First-principles data

compound; symmetry; case; method; remark; result
AlSc₅Mg₄; P4/mmm; -; HISS; -; density of states within about 0.2 eV of the Fermi energy 0.630 states/eV per atom
Cr₅Ge₃C; P6₃/mcm; -; DFT-PBEsol; -; "density of states within about 0.4 eV of the Fermi energy 0.956 states/eV per atom; spin polarization P close to the Fermi level -0.19 %; largest single-site spin moment (m_max) 0.699 Bohr magnetons"
AuPt₄Sc; F-43m; -; DFT-PBEsol; -; formation energy -0.56 eV/atom
ordered In₀.₂₅Ga₀.₇₅As₀.₃₇₅Sb₀.₆₂₅; Fmm2; neutral antisite gallium on the indium sublattice (GaIn), 32-atom cell, chemical potentials of the pure elements; DFT-HSE06; doubtful: it includes the strain energy of another functional's geometry; defect formation enthalpy ΔH_f -0.10 eV